Simulation summary

According to LAK on r2SCAN geometries, an In atom (bonded to 6 O; 3.57 Å from the defect) at an O vacancy holding one H (charge +1; as H on metal; the missing O was bonded to 2 Ga; nearest metals Ga at 1.8 Å, Ga at 2.0 Å, Ga at 2.7 Å, In at 3.3 Å and In at 3.6 Å) in amorphous In-Ga-O with In:Ga = 1:2 (remark: such values missed their lab check, which had only other elements; a learned potential made the glass) has an indium-115 quadrupolar coupling C_Q of 222 MHz.

At the r2SCAN+rVV10 level, the band of the antisymmetric Rh-O stretch of O bonded to C and three Rh (mixed with the skeletal bend at Rh bonded to O and 9 Rh; the lower in wavenumber of 2 such; one mode per cell) at the reacting site before the step OMe* + H* → MeOH (earlier: MeOH dissociates at a bond to H) on clean Rh(111) (A_cell = 1.0 nm²) shows a d_avg of the bonds involved in the stretching mode of 2.134 angstrom, a Cartesian interatomic force constant along the bond of 4.3 eV/Å² and an assigned motion's contribution to the vibrational band of 62 %.

According to DFT-HSE06, near-interfacial Ga_i defect in an a-Al2O3/a-InGaZn4O7 stack (on the amorphous Al2O3 side of interface 1 at 0.2 Å, 4 O neighbours in the +3 state and 3 O + 2 Zn in the +1 state) (remark: one site in one model; one charge is only metastable; includes a wider rearrangement of the stack; the defect moves or rebonds away from this site; not converged with the cell's size; its depth differs with its charge; this method missed its lab check; includes rebonding) has an energy of the vertical +2 → +3 charge transition level measured from the valence band edge of amorphous InGaZn4O7 of 0.79 eV, a reorganisation energy released in charge state +3 after vertical charge transition from +2 of 2.20 eV and a mass-weighted atomic displacement on charge capture or emission, ΔQ (+3/+2) of 26.4 amu^½ Å.

According to rev-vdW-DF2, the atomic H adsorbate on the Cu(100) slab (least tightly bound of 6 adsorbed H per cell (10.2 per nm²), on its energetically most favorable site, with the others kept on the surface) (remark: metastable, as a structure with another adatom moved lies lower) has a height of the hydrogen atom over the uppermost atoms of the pristine surface of 0.59 angstrom, a distance between H and the closest Cu atom of 1.87 angstrom, a shortest distance from this hydrogen atom to another hydrogen atom of the layer of 2.91 angstrom and a Bader charge on H of -0.24 e.

At the DFT-PBEsol level, a 4-atom Bi cluster on the bare RuO2(110) surface (not reacted with the substrate) (remark: the same calculation in r2SCAN+rVV10 missed its lab check; the slab's magnetism may be an artefact) shows a total energy difference, heaped or upright configuration minus flat-lying configuration of 0.52 eV.

According to rev-vdW-DF2//r2SCAN+rVV10, CH4 adsorbed on α-quartz SiO2(0001) with 9.7 F per nm² (coverage 0.70 per nm², intact) (remark: not checked against measurements) has an energy of adsorption, negative when adsorption is favorable of -0.10 eV.

According to HSE06 (relaxed in HSE06) + transition-state theory with r2SCAN prefactors, interstitial H in amorphous InGaZnO4 of low density (4.75 g/cm³) (168-atom sample no. 4) (remark: a learned potential made the glass; the activation energy is too high, to judge by measurements) has a lg(D / cm² s⁻¹) at 100 °C, Fermi level at EC, with trapping at charge -1 of -16.0, a lg(D / cm² s⁻¹) at 200 °C, Fermi level at EC, with trapping at charge -1 of -13.0, a lg(D / cm² s⁻¹) at 300 °C, Fermi level at EC, with trapping at charge -1 of -11.0 and a lg(D / cm² s⁻¹) at 400 °C, Fermi level at EC, with trapping at charge -1 of -9.7.

According to DFT-HSE06, an Ir_Ba center in tetragonal BTO (remark: the perfect host is probably unstable at 0 K) has a highest stable charge state of 5 e and a lowest stable charge state q of -1 e.

At the PBEsol with spin–orbit coupling + Landauer transport level, the tin-containing Σ = 7 (321)[-111] symmetrical tilt boundary in face-centred cubic Ir (replacing Ir, 3.62 solute atoms per nm²) (remark: the same calculation in r2SCAN missed its lab check on pure metals' clean boundaries; may not be converged) shows an added area-specific resistance vs. the undoped boundary of 0.158 fΩ m², an area-normalized resistance of 0.901 fΩ m², a mean electron reflection probability of 63.3 % and a G/A (Landauer) of 0.7018 ×10¹⁵ S/m².

According to HISS, C on Si's site with added H near the interface of pseudomorphic Si0.75Ge0.25 on Si(001) (distance from interface 1 into the Si: 3.4 Å) (remark: one site in one model; shallow levels aren't counted) has a stable charge state q at EF = EV (Si0.75Ge0.25) of 1 e and a most stable defect charge when the Fermi energy is at the bottom of the Si0.75Ge0.25 conduction band of -1 e.

At the ωB97M-V/SMD//B3LYP-D4 level, the aqueous reaction of HF with SiF3–N(SiH3)2 (a molecular model of silicon nitride) to cleave the Si–N linkage (2 additional explicit water molecules, 1 M etchant, associative mechanism) (remark: this method missed its lab check) shows a free energy of adduct intermediate IM3 with respect to the isolated reactants at 25 °C of -27.6 kJ/mol and a product-complex free energy at 25 °C, referenced to the free reactants of -31.6 kJ/mol.

At the binary-encounter-Bethe (BEB) theory on G0W0 levels//ωB97X-D3(BJ) level, gaseous HfCl2 (name: hafnium dichloride) (remark: not checked against measurements) shows a Maxwellian-averaged ionization rate coefficient at an electron temperature of 2 eV of 7.6e-16 m³/s, a Maxwellian-averaged ionization rate coefficient at an electron temperature of 3 eV of 4.6e-15 m³/s, a Maxwellian-averaged ionization rate coefficient at an electron temperature of 5 eV of 2.4e-14 m³/s and a Maxwellian-averaged ionization rate coefficient at an electron temperature of 10 eV of 1e-13 m³/s.

According to ωB97M-V//ωB97X-D3(BJ), the gas-phase dissociative ionization e⁻ + In(NH2)(NHtBu)2 → In(NH2)(NHtBu)⁺ + NHtBu + 2 e⁻ (remark: not checked against measurements) has a thermochemical onset at 0 K of 9.09 eV.

At the r2SCAN ΔSCF level, a random atom in amorphous phase of In-Ga-Zn-O with 1:4:1 cation stoichiometry (defect-free) (remark: not checked against measurements; a learned potential made the glass) shows an In 3d core-level binding energy shift relative to the In average in the defect-free film (maximum over 16 sites) of 0.64 eV, a 1σ spread of the In 3d core-level binding-energy shift over 16 sites of 0.33 eV, an In 3d core-level shift (CLS) averaged over the 6 sites with 5 O as bonded neighbours and referenced to the mean In binding energy in the defect-free film of -0.01 eV, an In 3d core-level shift (CLS) averaged over the 8 sites with 6 O as bonded neighbours and referenced to the mean In binding energy in the defect-free film of -0.10 eV, an O 1s BE shift vs. the defect-free film's O mean (average of 64 sites) of -0.05 eV and an O 1s core-level binding energy shift relative to the O average in the defect-free film (minimum over 64 sites) of -0.99 eV.

According to r2SCAN+rVV10, a surface F atom (bonded to Al, and to Al of the adsorbate; 0.3 Å above the adsorbate-free surface's top heavy atom) beside intact adsorbed AlMe2(OiPr) on amorphous Al2O3 bearing 7.2 fluorine atoms per square nanometer (surface concentration Γ = 0.90 nm⁻²) (remark: one small patch, and a learned potential made the glass; the surface is metastable, as it has a lower form; a bond of the surface opens) has a d_F-Al of 1.75 angstrom and a r(F_surf–Al_ads) of 1.85 angstrom.

According to DFT-r2SCAN, In_i in amorphous ZrB2 (largest interstitial voids as initial sites, relaxed, arithmetic mean over sites) (remark: a learned potential made the glass) has a net Bader charge on In at the saddle point of the lowest-barrier jump of 0.03 e, a Bader volume of In at the transition state of the easiest hop of 19.2 Å3, a magnetic moment on In at the transition state for the lowest-energy-barrier hop of 0 Bohr magnetons and a distance between In and the closest neighboring atom at the saddle point of the lowest-barrier jump of 2.20 angstrom.

At the DFT-PBEsol level, the band of the Si-H stretch of SiH3 bonded to Si (the higher in wavenumber of 2 such; 2 modes per cell) at the reacting site after the step Si2H6(g) → Si2H5* + H* (at the two atoms of one dimer (bare Si and bare Si)) on clean Si0.5Ge0.5(001)-2×1 (2.5 nm² cell) (remark: the product may have lower forms) shows a d_avg of the bonds involved in the stretching mode of 1.501 angstrom.

According to RPBE//r2SCAN+rVV10, the ligand transfer F* + Hhfac → hfac* + HF, which hands hfac to a top Ga atom (originally bonded to 3 N and 3 F) on GaN(0001) with 0.75 ML F (relative to top-layer Ga) (A = 1.40 nm² per surface cell) (remark: r2SCAN+rVV10 missed its lab check on barriers; a higher saddle may lie on the way; the polar slab has an unscreened field) has an apparent activation barrier relative to the separated reactants of 0.44 eV.

At the RPBE//r2SCAN+rVV10 level, the reaction AlMe3 → AlMe2* + Me* (dissociative adsorption) on unpassivated monoclinic WO3(001) surface (lateral cell area of 1.08 nm²) (remark: r2SCAN+rVV10 missed its lab check on barriers) shows a relative energy of the transition state (zero = separated reactants) of 1.26 eV and a reverse barrier from an intermediate of 0.41 eV.

According to PBEsol on rescaled r2SCAN geometries, a free-standing 0.65 nm diameter [0001] nanowire of Re [P63/mmc] (10 atoms per repeat) (remark: this method missed its lab check on elements' work functions) has a Φ of 4.37 eV.

At the r2SCAN+rVV10//rev-vdW-DF2 level, the reaction Si3H8* → SiH3SiH2SiH2* + H* on Si-terminated MnP-type RhSi(011) (axes b < a < c) precovered with 4.4 CH2CHCH2 per nm² (lateral cell area: 1.58 nm²) (remark: the same calculation in rev-vdW-DF2 missed its lab check on clean surfaces' barriers; a bond is so stretched that an adsorbate may be little more than its pieces; the layer rearranges into a higher form than its reference, and a lower one may exist) shows a reverse Ea relative to isolated adsorbed products of 3.26 eV.

At the LAK on r2SCAN geometries level, an O atom (bonded to 2 Ga and 1 Zn; 3.68 Å from the defect) at interstitial H (charge -1; as a hydroxyl; nearest metals Zn at 2.4 Å, Ga at 2.6 Å, Zn at 2.6 Å, Ga at 2.6 Å and Zn at 3.0 Å) in amorphous Ga-Zn-O with Ga:Zn = 1:2 (remark: such values missed their lab check; a learned potential made the glass; metals trap two of the electrons, and in HSE06 such forms are almost never as stable as charge +1) shows a C_Q (e²qQ/h) of ¹⁷O of -3.66 MHz.

According to DFT-r2SCAN, Ag diffusion by exchange with a vacancy in zirconium carbide (ZrC) [Fm-3m] (replacing zirconium, with a zirconium-site vacancy as its partner) (remark: not checked against measurements; a lower resting form isn't counted) has a vacancy–solute binding energy, positive for attraction of 3.01 eV.

At the DFT-r2SCAN level, a Pt_C center in dimolybdenum carbide (Mo2C) [Pbcn] (remark: not checked against measurements) shows a Pt impurity formation energy, referenced to bulk Pt and diamond of 5.05 eV.

At the DFT-HSE06 level, the S_O–S_O center in monoclinic hafnia (charge +1, spin 1/2, on the O site with 3 Hf at a mean 2.08 Å and the O site with 3 Hf at a mean 2.08 Å, about C1 symmetry, nucleus: Hf with 6 O at 2.04 to 2.26 Å and 1 S at 2.60 Å, 2.6 Å from the atom with the most spin) (remark: this charge is never the stable one; the isotropic part lacks core polarization) shows a ¹⁷⁷Hf HFC principal value Aii (lowest in magnitude) of -6.40 MHz, a ¹⁷⁷Hf A-tensor eigenvalue of intermediate magnitude of -6.45 MHz and a largest-magnitude principal value of the ¹⁷⁷Hf hyperfine tensor of -7.35 MHz.

At the r2SCAN on r2SCAN+rVV10 geometries level, one Ar atom in amorphous HfAl2O5 (remark: not checked against measurements; a learned potential made the glass; in some cells counted from a lower form of the glass, or the top is approximate, as no saddle converged, or one of the path's saddles is unconfirmed, so the barrier may be too low, or a lower path may be missing) shows a median migration energy Em of 5 model cells (deepest site to the peak of the lowest-barrier path across the glass) of 3.78 eV.

At the DFT-r2SCAN level, interstitial Ar in CaF2 [Fm-3m] shows a nearest-neighbour distance dNN of Ar (neighbour: F), charge 0 of 2.51 angstrom.

According to DFT-r2SCAN, a Ni_Pd center in palladium silicide (Pd2Si) [P-62m] (most stable of the symmetry-inequivalent sites) has a Bader charge on Ni of -0.16 e, a μ(Ni) of 0 Bohr magnetons, a relaxation volume of -4.5 Å3, a minimum Ni-Si distance of 2.34 angstrom and a minimum Ni-Pd distance of 2.75 angstrom.

According to LAK with a full core hole on r2SCAN geometries, an O atom (neighbours Ga at 1.79 Å (which has 4 O), Zn at 1.92 Å (3 O), Zn at 1.93 Å (4 O); 2.71 Å from the defect) at an O vacancy (charge 0; the missing O was bonded to 1 Ga and 2 Zn; nearest metals Ga at 1.6 Å, Zn at 1.6 Å, Zn at 1.7 Å, Zn at 3.2 Å and Ga at 3.3 Å) in amorphous Ga-Zn-O with Ga:Zn = 1:5 (convolved with a 1 eV broadening function, energies calibrated on the observed peak of ZnO) (remark: not checked against measurements; a learned potential made the glass) has a height of the only peak in the O K-edge absorption cross-section of 1.10 Mb.

According to DFT-HSE06, V_Al near the interfaces of SiO2 on polar-terminated Al0.25Ga0.75N (3.9 Å into the Al0.25Ga0.75N from interface 2 (N-face (000-1) Al0.25Ga0.75N against SiO2), site bonded to 4 N) (remark: one site in one model; this method missed its lab check) has an isotropic part of the 14N hyperfine tensor at the atom with the largest spin, charge state -1 of 17.8 MHz.

According to ωB97M-V/SMD//B3LYP-D4, Si–N bond cleavage by H3PO4 together with H3O⁺ in the silicon nitride cluster model SiF3-N(SiH3)2 in aqueous solution (1 M pre-complexed etchant, +3 explicit H2O, associative route) (remark: this method missed its lab check) has a G(reactant complex) − G(separated reactants) at 25 °C of 35.3 kJ/mol, a relative Gibbs energy of TS1 (Si-O formation, 25 °C, separated reactants taken as zero) of 39.2 kJ/mol, a Gibbs free energy of the first intermediate (adduct) relative to the separated reactants at 25 °C of 27.0 kJ/mol, a Gibbs free energy change from the isolated reactants to the second transition state (hydrogen transfer) at 25 °C of 43.6 kJ/mol, a Gibbs energy ΔG of the 2nd intermediate (addition complex) relative to the infinitely separated reactants at 25 °C of 23.6 kJ/mol and a TS3 free energy vs. free reactants (Si-N bond rupture, 25 °C) of 37.8 kJ/mol.

At the r2SCAN molecular dynamics level, the recoil ejection of F from the surface of initially bare diamond(100), with symmetric dimers (2×1), then modified (added F: 7.9 per nm²) (kick along the outward normal to the F atom, which has 1 F-C bond to the surface and is outermost, 1.01 nm² cell at 0 K) (remark: not checked against measurements) shows an outward E_kin of F after escape (estimate for 5.645 eV recoil) of 0.05 eV, an outward E_kin of F after escape (estimate for 5.956 eV recoil) of 0.38 eV and an outward E_kin of F after escape (estimate for 7.314 eV recoil) of 1.77 eV.